Simulation summary

formula & space group & case & functional & remark & result & measured \\
\hline
PbSnO2 & - & sheet, uniaxially strained in-plane by +1%, normal to a shortest lattice vector & optB88-vdW & doubtful: the result may have an error that comes from the set-up or the analysis & mean electron effective mass 0.55 electron masses & - \\
PbSb2O6 & P-31m & - & DFT (PBEsol) & without LO-TO splitting & highest zone-center phonon frequency 630 cm⁻¹ & - \\
AgIn & P4/mmm & ε_biax = +1% in the (110) plane & SevenNet-l3i5 (machine-learned potential) & doubtful: it relaxed to a cell whose proportions differ from the given one's by over 8% & energy relative to the unstrained cell 0.463 meV/atom; mean in-plane stress, positive in tension 0.350 GPa & - \\
Zn3Al2Ge3N8 & Cmm2 & ε_biax = +0.75% in the (001) plane & DFT (PBE) & - & calculated band gap 0.00 eV & - \\
SnSb2S2Te2 & - & sheet, biaxially strained in plane by +1% & PET-OMAD-S (machine-learned potential) & without LO-TO splitting & highest zone-center phonon frequency 231 cm⁻¹ & - \\
NaAuS2 & I4_1/amd & - & DFT (PBEsol) & - & density of states within about 0.2 eV of the Fermi level 0.269 states/eV per atom & - \\
ZrTiSi4 & F222 & - & PBE+rVV10L & doubtful: it includes the strain energy of another functional's geometry & formation energy -0.56 eV per atom & - \\
AlB3N3As & Pmm2 & - & PBE+D3(BJ) & - & volume 17.5 Å³ per atom & - \\
ScCl2 & Fm-3m & - & DFT (PBEsol) & - & volume 20.5 Å³ per atom & - \\
MgCdF4 & Cmmm & ε_biax = +1% in the (001) plane & DFT (PBEsol) & - & calculated smallest direct gap 4.255 eV & - \\
PbV2O6 & C2/m & ε_biax = +0.5% in the (001) plane & rev-vdW-DF2 & - & lattice constant a 15.78 Å; lattice constant b 3.688 Å; lattice constant c 9.448 Å; density 5.211 g/cm³; mean distance to the nearest neighbour 1.806 Å; shortest distance from V to its first shell of neighbours 1.646 Å & unstrained PbV2O6 (Pnma): density 5.88 g/cm³ \\
PbSrCuO3 & Imm2 & - & PBE+rVV10L & - & density of states within about 0.2 eV of the Fermi level 0.123 states/eV per atom & - \\
PrBi2O4I & P4/mmm & at 4 GPa & PBE+U & - & largest spin moment on one atom 1.906 μB & - \\
TaNbO5 & Cm & [100], [010] shear strain component = +6.75% & DFT (PBEsol) & - & calculated smallest direct gap 2.587 eV & - \\
HfZrGe2O8 & Cm & - & MACE-MPA-0 (machine-learned potential) & - & volume 12.8 Å³ per atom & - \\
BaMnPb2 & I4/mmm & - & PET-OMat-S (machine-learned potential) & without LO-TO splitting & highest zone-center phonon frequency 171 cm⁻¹ & - \\